Simulation summary

formula, space group, method, remark, ⟨γ⟩_Wulff [J/m2], Wulff area ratio A_{hkl}/A_total for the dominant form [%], flatness of the equilibrium crystal shape, elongation of the equilibrium morphology, ECS sphericity
Cs2Hg3C22, Cmmm, r2SCAN meta-GGA, with most of the surface rearranged, 0.32, 85, 15.40, 1.04, 0.35